r2SCAN+rVV10 run on P21/c SrNb2O6(010) covered by P-4m2 AlGaAs2(112) [zincblende (110)] finished: interface separation energy = 0.710 J m-2, shortest interatomic distance across the interface = 1.82 Å, interfacial dipole shift = 1.19 eV
r2SCAN+rVV10 with HSE06 band edges run on P-4m2 AlInAs2(100) [zincblende (110)] on Immm K2PtS2(011) finished: valence-band edge of the film above that of the substrate = 0.285 eV, conduction-band edge of the film above that of the substrate = -0.722 eV